## GeGaAsSe in P3m1
DFT (LDA) results
atomic volume: 23.4 Å3/atom